First-principles data

Within r²SCAN, the F–Ga complex (F_i–Ga_Si) in elemental silicon-I (charge 0, C1 symmetry, atom: the defect's F, with 1 Si and 1 Ga as neighbours) is found to have a bond angle θ(Si-F-Ga) of 161 degrees. amorphous gallium zinc oxide (Ga:Zn = 2:1 in atomic ratio) with interstitial hydrogen (168-atom sample no. 7) was studied in HSE06 (remark: a learned potential made the glass; the activation energy is too high, to judge by measurements), where its long-range migration barrier from the lowest-energy site, charge state +1 equals 1.29 eV. A Ti atom (bonded to 4 I, and to 2 O of the surface) of intact adsorbed TiI4 on a-Al2O3 (7.2 OH/nm²) (coverage 0.90 per nm²) was studied in r2SCAN ΔSCF on r2SCAN+rVV10 geometries (remark: its lab check passed, but had no case like this; one small patch, and a learned potential made the glass; the surface is metastable, as it has a lower form; partly dissociated, with a bond stretched by over 18%; its calibration, in a metal, may not carry over; a bond of the surface opens; less sure for a transition metal in a compound), where its Ti 2p3/2 XPS binding energy referred to the vacuum level of the surface before adsorption and calibrated to a single measured peak equals 462.05 eV. the aqueous cleavage of the Ge-Si bond of Ge(OH)3-SiH3 (a cluster model of SiGe) by HF2⁻ (3 further explicit waters, etchant at 1 mol/L, associative path) was studied in LC-ωPBE-D3(BJ)/SMD//B3LYP-D4 (remark: this method missed its lab check), where its ΔGPC relative to isolated reactants (T = 25 °C) equals 4.8 kJ/mol. Within RPBE, N on S's site next to Nb on Mo's site in 2H-MoS2 (P63/mmc) (2H polytype, at the measured lattice, charge 0, Cs symmetry, local vibrational mode: the 2nd highest of 4) is found to have a harmonic frequency of 569 cm^-1. Within r2SCAN-D4//ωB97X-D3(BJ), the gas-phase ion-pair formation e⁻ + LaCl2(SMe) → LaCl2⁺ + SMe⁻ + e⁻ (remark: not checked against measurements) is found to have a thermochemical reaction threshold ΔE(0 K) of 7.85 eV. Within r²SCAN, a single In impurity atom in fluorosilicate glass (FSG) (SiOF) with 7% F (mean over cells' lowest sites) (remark: not checked against measurements; the glass is a bond-switching model) is found to have an E(+1/0) - E_VBM of 5.15 eV. *Mo(NH3)F6 → *Mo(NH2)(HF)F5 on β-Mo2N(001) (Mo/N termination) was studied in r2SCAN+rVV10//rev-vdW-DF2 (remark: this method puts whole depositions too far uphill; may include the slab's own magnetism), where its reaction energy for separately adsorbed reactants and products equals 0.94 eV. gadolinium-doped wurtzite GaN (8.33% of cation sites) ((0001) film at +1% biaxial strain, one quasi-random Ga44Gd4N48 cell) was studied in GGA-PBEsol (remark: not checked against measurements), where its a-axis lattice constant equals 3.272 angstrom and its c-axis lattice parameter equals 5.194 angstrom. BHF* → BF* + H* on Rh(211) was studied in r2SCAN+rVV10//rev-vdW-DF2 (remark: not checked against measurements; the slab's lower magnetic state isn't used), where its reaction energy for separately adsorbed reactants and products equals -1.72 eV. the reaction MoOCl4(g) + 2 SiH4(g) → Mo(s) + 2 SiCl2(g) + 4 H2(g) + 1/2 O2(g) was studied in ωB97M-V with measured sublimation enthalpies (remark: this method missed its lab check), where its ΔH_rxn(298 K) equals 0.91 eV. the gas-phase reaction MoO2Br2 + cyclo[NHSiH2NHSiH2] → MoO(cyclo[NSiH2NHSiH2])(OH)Br2 (second reactant: a molecular model of a silazane ring of two Si; surface modeled: silicon nitride) was studied in ωB97M-V//ωB97X-D3(BJ) (remark: not checked against measurements; a structure keeps a stray imaginary mode), where its H(products) − H(reactants) at 298 K equals -0.6 kJ/mol, its ΔG of reaction at 100 °C and 1 bar equals 61.4 kJ/mol, its ΔG of reaction at 200 °C and 1 bar equals 78.8 kJ/mol, its ΔG of reaction at 300 °C and 1 bar equals 96.1 kJ/mol and its ΔG of reaction at 400 °C and 1 bar equals 113.3 kJ/mol. CHFBrI → CHFI + Br (gas phase) was studied in r2SCAN-D4//ωB97X-D3(BJ) (remark: not checked against measurements), where its dissociation energy at 0 K equals 2.64 eV. Hf incorporated on the Ga sublattice (Hf_Ga) in ZB gallium monoarsenide (charge +1, no free-carrier scattering, 1e20 defects/cm³) was studied in HSE06 (partly with r2SCAN force constants) + T-matrix and Boltzmann transport (remark: the same calculation in r2SCAN missed its lab check on dopants that give free carriers; the defect's scattering is probably a little low; from a small supercell, whose images affect the defect strongly), where its average inverse relaxation time for phonon-defect scattering at 0.5 THz equals 0.091 ns⁻¹, its average inverse relaxation time for phonon-defect scattering at 1 THz equals 2.2 ns⁻¹, its average inverse relaxation time for phonon-defect scattering at 1.5 THz equals 43 ns⁻¹, its average inverse relaxation time for phonon-defect scattering at 2 THz equals 110 ns⁻¹, its average inverse relaxation time for phonon-defect scattering at 3 THz equals 49 ns⁻¹ and its average inverse relaxation time for phonon-defect scattering at 4 THz equals 11 ns⁻¹. Within PBEsol ΔSCF on r2SCAN+rVV10 geometries, a surface Si atom (bonded to 4 Ni and Si, and to C of the adsorbate; 0.2 Å above the adsorbate-free surface's top heavy atom) beside reacted AlMeCl2 (split into AlCl2 (on Ni and Si) and CH3 (on Si)) on bare NiSi(010), in the setting Pnma, whose b is the shortest axis (coverage 0.89 per nm²) (remark: its lab check passed, but had no case like this; the thin slab distorts; the surface is metastable, as it has a lower form; other products may be lower) is found to have a Si 2p3/2 binding energy (referenced to the Fermi level, calibrated to one measured line) of 99.37 eV and a Si 2p3/2 BE shift from the substrate signal of -0.40 eV. O vacancy close to the Si(001)/HfO2 interface (3.2 Å into the amorphous HfO2 from interface 2, the lower (001) face of Si against HfO2, at a site bonded to 3 Hf) was studied in r²SCAN (remark: one site in one model; not converged with the cell's size; a lower structure may be missing; the same calculation in HSE06 missed its lab check), where its defect level (+2/+1) above EV of silicon equals 0.08 eV. Within harmonic transition-state theory on RPBE//rev-vdW-DF2, the reaction PhEt* + O* → cyclo[C(CHCH3)CHCHCHCHCH]* + OH* on Ru(0001) (PhEt: ethylbenzene) (remark: a lower path, on which other bonds change too, may exist) is found to have a base-10 logarithm of the per-site forward rate constant in s⁻¹ at 200 °C and unit coverages of -1.4, a base-10 logarithm of the per-site forward rate constant in s⁻¹ at 300 °C and unit coverages of 1.1, a base-10 logarithm of the per-site forward rate constant in s⁻¹ at 400 °C and unit coverages of 2.8 and a base-10 logarithm of the per-site reverse rate constant in s⁻¹ at 300 °C and unit coverages of 4.5. Within RPBE on r2SCAN+rVV10 geometries, single Pb atom on free-standing monolayer 1H-MoSe2 with a V_MoSe6 vacancy complex (one Mo and its six Se neighbours missing) (remark: the same calculation in r2SCAN+rVV10 missed its lab check; the empty opening is metastable) is found to have a binding energy at the global-minimum site with respect to the free atom, positive if bound of 5.45 eV. Within r2SCAN+rVV10, an SnS-type monolayer of SnTe (uniform polarization reversal at fixed lattice, s is the path length over all atoms) (remark: not checked against measurements) is found to have a ferroelectric displacement of the metal ions along armchair at s = 0.06 Å of 0.19 angstrom, a ferroelectric displacement of the metal ions along armchair at s = 0.12 Å of 0.14 angstrom, a ferroelectric displacement of the metal ions along armchair at s = 0.18 Å of 0.10 angstrom, a ferroelectric displacement of the metal ions along armchair at s = 0.23 Å of 0.05 angstrom and a ferroelectric displacement of the metal ions along armchair at s = 0.29 Å of 0.00 angstrom. the reaction in which Br2 in water oxidizes the indium–phosphorus bond of the InP model cluster InCl2(H2O)-PH2 (3 further explicit waters, etchant at 1 mol/L, multistep oxidation) was studied in LC-ωPBE-D3(BJ)/SMD//B3LYP-D4 (remark: this method missed its lab check; includes the metal's uptake of water; the metal may hold too few waters), where its Gibbs energy change ΔG for forming the prereaction complex from the separated reactants at 25 °C equals 13.7 kJ/mol, its Gibbs energy of the intermediate relative to the separated reactants (with the bond whole and no new group other than water on the metal after the oxidant has split, 25 °C) equals -173.4 kJ/mol and its ΔGPC relative to isolated reactants (T = 25 °C) equals -254.8 kJ/mol. Within GGA-PBEsol, Ru in place of Cu at the Σ = 5 (310) symmetric tilt grain boundary (tilt axis [001]) in θ-CuAl2 (one solute atom per 0.91 nm²) (remark: not checked against measurements) is found to have a Rice-Wang ΔW_sep per solute, most favorable free-surface site on either side of the fracture (< 0 embrittling) of 0.07 eV. the gas-phase dissociation C(OH)⁺ → C⁺ + OH was studied in ωB97M-V//ωB97X-D3(BJ) (remark: not checked against measurements), where its energy of dissociation at 0 K equals 8.98 eV. interstitial O in the subsurface of Si-terminated PtSi(011) (axes b < a < c, the most weakly bound atom of an adsorbed layer of 10.1 O atoms/nm² (8 per cell), with the others left on the surface, most stable site up to 2.37 Å deep) was studied in rev-vdW-DF2 (remark: a host atom moved far off its site; metastable, as a structure with a displaced host atom lies over 1 eV lower), where its max. host atom displacement (combined effect of all O in the cell) equals 1.28 angstrom and its host-lattice strain energy per cell due to all O atoms equals 4.71 eV. Within ωB97M-V/SMD//B3LYP-D4, the reaction in which H2O2 in water oxidizes the silicon–germanium bond of the SiGe model cluster Si(GeH3)3-GeH3 (3 further explicit waters, etchant at 1 mol/L, multistep oxidation) (remark: this method missed its lab check; ωB97M-V's barriers for Ge and SiGe are far above those from measured etch rates) is found to have a Gibbs free energy of activation ΔG‡ at 25 °C for the greatest climb from the reactants or any previously reached minimum of 135.3 kJ/mol, a decadic logarithm of the Eyring–Polanyi rate per bond in s⁻¹ at 25 °C with etchant at 1 mol dm⁻³ of -10.9 and a base-10 logarithm of the second-order rate constant per bond in L/(mol·s) from the Eyring equation at 25 °C and infinite dilution of -10.9.